Li$_2$InGaSe$_4$ (lithium indium gallium selenide) (I-4, #82) | PET-OMat-S (machine-learned potential) | shear modulus (Hill average) 16.22 GPa | Young's modulus (Hill average) 41.81 GPa | elastic constant C11 46.29 GPa | elastic constant C12 23.20 GPa | elastic constant C13 27.58 GPa | elastic constant C33 49.03 GPa
Ag3VS2Te2 (Cmm2) | PET-MAD-S 1.6 (machine-learned potential) | shear modulus (Hill average) 8.67 GPa | Young's modulus (Hill average) 22.85 GPa | Poisson's ratio (Hill average) 0.317 | longitudinal speed of sound in a polycrystal 2.598 km/s | transverse speed of sound in a polycrystal 1.344 km/s | elastic Debye temperature 144.2 K